formula & symmetry & functional & remark & Ni spin magnetic moment m$_s$ [μ_B] \\
\hline
Ni$_5$Pr & P6/mmm, hexagonal & rVV10 & 4f moments left out & 0.37 \\
trinickel tetrasulfide (Ni$_3$S$_4$) & Fd$\bar{3}$m, cubic & r2SCANh & - & 1.27 \\